Cl-Ge(111) surface with each top Ge atom singly terminated, etch step (*Ge)3GeCl + H2O(g) → (*Ge)2GeCl(OH) + *GeH (H2O breaking the Ge-Ge back bond), simulation cell of 1.25 nm²
functional: RPBE//r²SCAN+rVV10
remark: r2SCAN+rVV10 missed its lab check on barriers
Ea (from the adsorbed state): 2.79 eV
ETS (relative to separated reactants): 2.83 eV
backward barrier: 1.08 eV
effective barrier (largest energy rise from an earlier to a later state along the pathway): 2.83 eV

AlN (wurtzite), La content 33.3% of cation sites, (0001) film, εxx = εyy = 0%, single SQS cell (Al32La16N48), single ferroelectric domain
functional: DFT-LDA
remark: not checked against measurements
elastic modulus C11: 197 GPa
elastic modulus C12: 113 GPa
elastic modulus C13: 106 GPa
elastic modulus C33: 238 GPa
elastic modulus C44: 40 GPa

bixbyite Y2O3, Ru(i) center
functional: r²SCAN with HSE06 band edges
remark: a lower state may be missing; less sure for a partly filled d or f shell; an unsure finite-size correction; the carriers may be the host's own; a charge may not be stable; the host's gap may be too narrow
(4+/3+) transition level above the valence band: 0.62 eV
(4+/3+) transition level below the conduction band: 5.04 eV

Ru(0001) with its terrace covered by 4.0 F per nm², etch step *RuF + *F → RuF2(g) (the Ru is an adatom, and takes F from the terrace), surface area of 1.01 nm² per cell
functional: r²SCAN+rVV10
remark: not checked against measurements; the open-shell product is less sure
largest cumulative energy rise from any state to a later one on the reaction and desorption pathway: 4.05 eV

amorphous In-Ga-Zn-O (In:Ga:Zn = 5:1:3), Zn atom (neighbours O at 1.93, 2.01, 2.09 and 2.17 Å; nearest metal Zn at 2.92 Å; 2.03 Å from the defect) at an O vacancy (charge +2; the missing O was bonded to 1 In, 1 Ga and 2 Zn; nearest metals Zn at 2.0 Å, Zn at 2.3 Å, In at 2.6 Å, Ga at 2.9 Å and Ga at 3.2 Å)
functional: LAK on r²SCAN geometries
remark: such values missed their lab check; a learned potential made the glass; includes a lasting rearrangement of the glass
⁶⁷Zn quadrupole coupling C_Q (eQV_zz/h): 49.4 MHz
ηQ: 0.43

Li3Zn2Sn4 (space group P63/mmc, hexagonal), r²SCAN geometry
functional: LAK
specific Sharvin conductance, (0001) plane: 0.174 ×10¹⁵ S/m²
specific Sharvin conductance, (10-10) plane: 0.263 ×10¹⁵ S/m²
specific Sharvin conductance, (11-20) plane: 0.258 ×10¹⁵ S/m²
specific Sharvin conductance, (10-11) plane: 0.261 ×10¹⁵ S/m²

amorphous indium gallium zinc oxide (In:Ga:Zn = 4:1:1 in atomic ratio) with interstitial hydrogen, structure 4, 174 atoms per cell
functional: DD-PBE0
remark: a learned potential made the glass; not checked against measurements
energy below the CB edge at which the formation energies of the most stable +1 site and the most stable -1 site cross (hydride only for charge -1): -0.82 eV
(+1/-1) charge transition level below the conduction band minimum, between the most stable site of each charge state: -0.58 eV

slab model of the monoclinic ZrO2 (110) surface (P21/c, free-standing, 8 cation layers), under -1.5% biaxial strain, clean surfaces
functional: r²SCAN+rVV10
remark: not checked against measurements
E_surf (mean of both faces, relative to the equally strained crystal): 1.79 J m⁻²
total energy referenced to the zero-strain bulk monoclinic phase (space group P21/c): 538.7 meV per cation
energy of the equally strained parent crystal relative to the unstrained bulk monoclinic (P21/c) phase: 15.5 meV per cation
absolute vacuum-level difference between the two surfaces: 0.00 eV

atomic O adsorbed on Ir(111) precovered with 1.9 (EtCp) per nm², 1.61 nm² cell
functional: r²SCAN+rVV10//rev-vdW-DF2
remark: the same calculation in rev-vdW-DF2 missed its lab check on clean surfaces
E_form using H2O gas and H2 gas as references: 0.39 eV

an isolated pair of neutral Ti and Ni atoms, lowest electronic state found, classical scattering by the repulsive part of the potential, by centre-of-mass energy
functional: scalar-relativistic ωB97M-V
remark: not checked against measurements
momentum-transport cross section for collisions at 100 eV: 2.99 Å²
momentum-transport cross section for collisions at 300 eV: 1.85 Å²
momentum-transport cross section for collisions at 1000 eV: 1.01 Å²
momentum-transport cross section for collisions at 3000 eV: 0.520 Å²

alpha-quartz SiO2 (space group P3221), C on Si's site next to interstitial O, charge -1, spin 1/2, about C1 symmetry, nucleus: Si with 4 O at 1.58 to 1.63 Å, 3.59 Å from the atom with the most spin
functional: hybrid DFT (HSE06)
remark: this charge is never the stable one; the isotropic part lacks core polarization
Si-29 contact hyperfine constant: 1.17 MHz
²⁹Si anisotropic hyperfine parameter b (with A∥ = a + 2b): 0.31 MHz

the gas-phase ion-pair formation e⁻ + FeBr2(CO) → FeBr2⁻ + CO⁺ + e⁻
functional: r²SCAN-D4//ωB97X-D3(BJ)
remark: not checked against measurements
Eth (thermochemical, 0 K): 12.46 eV

F atom loss from gaseous C6F12O to form CF3CF2C(O)C(CF3)2, parent molecule: perfluoro(2-methyl-3-pentanone)
functional: ωB97M-V//ωB97X-D3(BJ)
remark: not checked against measurements
ΔE_diss(0 K): 4.44 eV

step Al(CH3CH(CH2)CH3)* → Al* + CH3CH(CH2)CH3* on the (110) face of CoAl, Al/Co-terminated
functional: r²SCAN+rVV10//rev-vdW-DF2
remark: this method puts whole depositions too far uphill; the slab's lower magnetic state isn't used
energy change of the surface reaction, each species adsorbed on its own: 0.51 eV

B1 MgO, Na(Mg)-N(O) pair, defect charge +3, C1 point symmetry
functional: HSE06 at r²SCAN's lattice
⟨d(N–O)⟩ over 2 O neighbors of the defect N: 1.362 Å

H interstitial in amorphous In-W-O (In:W = 14:1), structure 1, 156 atoms per cell
functional: HISS
remark: a learned potential made the glass; the activation energy is too high, to judge by measurements
long-range migration barrier from the lowest-energy site, charge state +1: 1.62 eV